First-principles data

orthorhombic TiCo in Pnma, (100) slab, d$_{slab}$ = 7.8 Å; DFT-r2SCAN; γ$_{surf}$ 2.48 J/m^2
trigonal ordered Cd$_{0.5}$Hg$_{0.5}$Te in P3m1, neutral vacant Te site (VTe) (site 2 of 6), supercell size: 36 atoms, reference: pure elements; DFT-PBEsol; formation energy 2.79 eV
zeta-Cu$_{10}$Sn$_3$ in P6$_3$/m, Bi at the Sn position (BiSn), site fraction 1/6; DFT-HSE06 (remark: doubtful: it includes the strain energy of another functional's geometry); substitution energy 0.84 eV
rhombohedral FeCo$_4$Ni$_2$ in R3m; MEAM (force field); average volume per atom 11.2 Å^3/atom
Ag3Rb2KO6 in P2/m, No. 10; revTPSS (remark: doubtful: it includes the strain energy of another functional's geometry); ΔH$_f$ -0.61 eV/atom
orthorhombic NbVMo$_3$ in Cmcm, (010) slab, d$_{slab}$ = 15.6 Å; DFT-PBEsol; density of states N(E) averaged over approximately E$_F$ ± 0.2 eV 0.796 states/eV per atom
tetragonal RbCl$_2$ in I4/mmm, Se at the Cl position (SeCl) (6-fold site), site fraction 1/20; SevenNet-l3i5 (machine-learned potential) (remark: doubtful: the cell's symmetry or starting geometry may have kept it from a lower structure); substitution energy 1.57 eV
orthorhombic FeBiO$_4$ in Cmmm, neutral H at an interstitial site (H$_{\mathrm{i}}$), supercell size: 24 atoms, reference: pure elements; DFT-HSE06 (remark: doubtful: it includes the strain energy of another functional's geometry); formation energy -1.01 eV